Calculated properties

Sc2PdPt (space group Fm-3m); DFT (r2SCAN); width of the hyperbolic range of photon energy 0.00 eV; chroma C* 34; lightness L* 74; redness a* 1; yellowness b* 34; least plasma energy over polarisations 6.07 eV
CaHo3Ni4B16 (space group I4mm); DFT (r2SCAN) (remark: 4f levels left out); computed band gap 0.0 eV
LiPd2Ga2 (space group P-3m1), wavelength: 633, thickness: 10; PBE, from the optical spectrum; plasma energy of the free electrons 6.72 eV
Th3Pd4 (space group R-3); DFT (r2SCAN); spin polarisation of the current, negative for the minority spin 0.0 %; lowest plasma frequency of any direction 2.28 eV; highest plasma frequency of any direction 3.07 eV; resistivity times mean free path 23.4 10⁻¹⁶ Ω m²; resistivity times mean free path, along the best axis 17.7 10⁻¹⁶ Ω m²; resistivity times mean free path, along the worst axis 27.9 10⁻¹⁶ Ω m²
HfVGaC (space group P-6m2, #187); DFT (PBE); volume 14 Å³ per atom
KTlZr2Te4 (space group R-3m, #166); DFT (r2SCAN); density 6.16 g/cm³; cohesive energy 3.89 eV/atom; states at Fermi level 0.436 per eV per atom
AsTeI (space group Pc, #7); r²SCAN+rVV10; volume 33 Å³ per atom
Th2CP (space group R-3m); phonons alone in r²SCAN, at 300 K; mean free path of electrons at 300 K in r2SCAN 4.0 nm
Rb2PtP2 (space group Cmcm, #63); r²SCAN+rVV10; magnetic moment 0.0 μB per atom
La2O2(CN2) (space group Cmce, #64); DFT (r2SCAN); magnetic moment 0.0 μB per atom
BaHgS2 (space group Pmc2_1, #26); hybrid DFT (HSE06); computed least direct gap 2.05 eV; computed band gap with spin-orbit coupling 1.95 eV
CsSnF3 (space group Cc, #9); r²SCAN+rVV10; density 4.85 g/cm³; cohesive energy 4.10 eV/atom
Cu4TeS3 (space group P-3m1); r²SCAN+rVV10; spin polarisation of the current, negative for the minority spin 0.0 %; root-mean-square Fermi velocity 4.17 10⁵ m/s; lowest plasma frequency of any direction 2.52 eV; resistivity times mean free path 16.4 10⁻¹⁶ Ω m²; resistivity times mean free path, along the best axis 13.2 10⁻¹⁶ Ω m²; resistivity times mean free path, along the worst axis 32.1 10⁻¹⁶ Ω m²
LiSnBr3 (space group Cm, #8); r²SCAN+rVV10; volume 30 Å³ per atom
SiAsCl (space group Pnnm, #58); r²SCAN+D4, averaged at 300 K; mean hole mass 0.41 mₑ
LiSrBiTe (space group I4/mmm, #139); r²SCAN+rVV10, from the optical spectrum; plasma energy of the free electrons 3.91 eV